[transition-state theory on RPBE//r2SCAN+rVV10] (2×1) Si(100) with one hydrogen atom chemisorbed on each atom of the surface dimers, etch step (*Si)2(*SiH)Si(CH3) + HF(g) → (*Si)2SiF(CH3) + *SiH2 (HF breaking the Si-Si dimer bond), 1.18 nm² surface cell (remark: r2SCAN+rVV10 missed its lab check on barriers): log10 of the elementary-step rate per free surface site in s⁻¹ from the gas at p = 1 Torr and T = 25 °C = -24.7, log10 of the elementary-step rate per free surface site in s⁻¹ from the gas at p = 1 Torr and T = 250 °C = -12.8, log10 of the elementary-step rate per free surface site in s⁻¹ from the gas at p = 1 Torr and T = 600 °C = -6.4